Calculated properties

LDA predicts that HfVSn₂S₈ (hafnium vanadium tin sulfide) (P3m1, no. 156) (+0.5% biaxial strain in the (0001) plane) (remark: doubtful: the smearing may have much effect on the result) has a total magnetic moment per atom of 0.1 μB/atom. mBEEF predicts that Fe4Pd3 (I4/mmm) has a total magnetic moment per atom of 1.9 μB/atom. TM predicts that potassium hypomanganate (I4̄2m, no. 121) has a total magnetic moment per atom of 0.2 μB/atom. LDA predicts that MnCrB₄ (manganese chromium boride) (P6/mmm, no. 191) has a total magnetic moment per atom of 0.4 μB/atom. BEEF-vdW gives NdY₂O₄Cl (P4/mmm, no. 123) a total magnetic moment per atom of 0.4 μB/atom. rSCAN predicts that Sr₂CuN₂O₈ (C2/m, no. 12) has a total magnetic moment per atom of 0.1 μB/atom. r²SCAN predicts that Mn4SnSe8 (R-3m) (spins alternating (10-10) planes) has a total magnetic moment per atom of 0.1 μB/atom. rSCAN predicts that Na2CuF4 (P21/c) has a total magnetic moment per atom of 0.1 μB/atom.